Computed values

La3Pd2Ge4 (C2/m)
functional: DFT-r2SCAN
N(E_F): 0.50 per eV per atom

YMg2Au4Zn (R-3m)
functional: DFT-r2SCAN
N(E_F): 0.41 per eV per atom